Computed values

optB86b-vdW run on monoclinic CsRbLi₂O₂ (space group #12) finished: magnetization M = 0.0 μB/atom
r2SCAN+rVV10 run on trigonal Na₃TaBr₂F₆ (space group #147) finished: magnetization M = 0.0 μB/atom
r2SCAN run on tetragonal HfVMoGa₄ (space group #119) (remark: the magnetic order is undecided) finished: magnetization M = 0.0 μB/atom
r2SCAN run on tetragonal Y₂MgCu₂ (space group #127) finished: magnetization M = 0.0 μB/atom
r2SCAN run on PrAlSi (space group I41md) (remark: 4f moments left out) finished: magnetization M = 0.0 μB/atom
r2SCAN+rVV10 run on tetragonal LiZn₂InO₄ (space group #82) finished: magnetization M = 0.0 μB/atom
r2SCAN+rVV10 run on trigonal LiMgCl₃ (space group #156) finished: magnetization M = 0.0 μB/atom
r2SCAN run on triclinic Cs₃GdO₃ (space group #2) (remark: the magnetic order is undecided) finished: magnetization M = 0.0 μB/atom